Zr<sub>2</sub>TiSnO<sub>8</sub> (P2) / DFT (r2SCAN) / stiffness coefficient c<sub>46</sub> -2.7 GPa
Al<sub>2</sub>TeS<sub>2</sub> (I4<sub>1</sub>md) / r2SCAN+rVV10 / B<sub>0</sub> 33 GPa